Calculated properties

* Rb2BaInSb2 (Pmc21): r²SCAN+rVV10 number of electrons in occupied 4p states per Rb atom 6.0, normalized first moment of the occupied Rb 4p projected density of states about EF -12.97 eV, number of electrons in occupied 5p states per Ba atom 6.0, normalized first moment of the occupied Ba 5p projected density of states about EF -13.99 eV, number of electrons in occupied 5s states per In atom 1.4, normalized first moment of the occupied In 5s projected density of states about EF -5.51 eV
* rhombohedral Pd3Pt2Cu6 (R-3m): r2SCAN number of electrons in occupied 4d states per Pd atom 9.4, normalized first moment of the occupied Pd 4d projected density of states about EF -2.83 eV, number of electrons in occupied 5d states per Pt atom 9.1, normalized first moment of the occupied Pt 5d projected density of states about EF -3.59 eV, number of electrons in occupied 3d states per Cu atom 9.8, normalized first moment of the occupied Cu 3d projected density of states about EF -2.40 eV
* monoclinic C18H16BrNO4 (P2_1): r²SCAN+rVV10 number of electrons in occupied 2p states per N atom 3.2, occupied N 2p band centre relative to the VBM -5.66 eV, number of electrons in occupied 4p states per Br atom 5.0, occupied Br 4p band centre relative to the VBM -2.30 eV
* triclinic C6H4CuN5 (P-1): r²SCAN+rVV10 number of electrons in occupied 3d states per Cu atom 9.7, occupied Cu 3d band centre relative to the VBM -0.85 eV, number of electrons in occupied 2p states per C atom 2.4, occupied C 2p band centre relative to the VBM -6.09 eV, number of electrons in occupied 2p states per N atom 3.1, occupied N 2p band centre relative to the VBM -5.50 eV
* triclinic C10H10Br2Cl4CuN2 (P-1): r²SCAN+rVV10 number of electrons in occupied 2p states per C atom 2.6, occupied C 2p band centre relative to the VBM -5.48 eV, number of electrons in occupied 4p states per Br atom 4.9, occupied Br 4p band centre relative to the VBM -2.59 eV, number of electrons in occupied 3p states per Cl atom 5.6, occupied Cl 3p band centre relative to the VBM -1.66 eV
* YbNiIn4 (Cmcm): r2SCAN number of electrons in occupied 5d states per Yb atom 1.9, normalized first moment of the occupied Yb 5d projected density of states about EF -3.19 eV, number of electrons in occupied 4f states per Yb atom 13.8, normalized first moment of the occupied Yb 4f projected density of states about EF -0.36 eV, number of electrons in occupied 3d states per Ni atom 8.9, normalized first moment of the occupied Ni 3d projected density of states about EF -1.80 eV
* Rb2KOsO4 (I4/mmm): r2SCAN number of electrons in occupied 4p states per Rb atom 6.0, occupied Rb 4p band centre relative to the VBM -11.02 eV, number of electrons in occupied 3p states per K atom 5.9, occupied K 3p band centre relative to the VBM -14.18 eV, number of electrons in occupied 5d states per Os atom 5.4, occupied Os 5d band centre relative to the VBM -4.70 eV
* orthorhombic Ba3InGe (Fmmm): r2SCAN number of electrons in occupied 4s states per Ge atom 1.8, normalized first moment of the occupied Ge 4s projected density of states about EF -7.32 eV, number of electrons in occupied 4p states per Ge atom 4.1, normalized first moment of the occupied Ge 4p projected density of states about EF -1.07 eV
* Y4Rh3In (P4/mmm): r2SCAN number of electrons in occupied 5p states per In atom 2.4, normalized first moment of the occupied In 5p projected density of states about EF -2.21 eV
* monoclinic CaSn2S3 (P2_1/m): r2SCAN number of electrons in occupied 5s states per Sn atom 1.8, occupied Sn 5s band centre relative to the VBM -5.74 eV, number of electrons in occupied 5p states per Sn atom 1.7, number of electrons in occupied 3p states per S atom 4.9, occupied S 3p band centre relative to the VBM -3.16 eV
* monoclinic C12H10O12Pb3 (C2/c): r²SCAN+rVV10 number of electrons in occupied 6s states per Pb atom 1.9, occupied Pb 6s band centre relative to the VBM -5.19 eV, number of electrons in occupied 6p states per Pb atom 0.9, occupied Pb 6p band centre relative to the VBM -3.15 eV, number of electrons in occupied 1s states per H atom 0.7, occupied H 1s band centre relative to the VBM -4.81 eV
* orthorhombic Ni3Ir13 (Amm2): r2SCAN number of electrons in occupied 3d states per Ni atom 8.7, normalized first moment of the occupied Ni 3d projected density of states about EF -2.12 eV, number of electrons in occupied 5d states per Ir atom 7.8, normalized first moment of the occupied Ir 5d projected density of states about EF -4.09 eV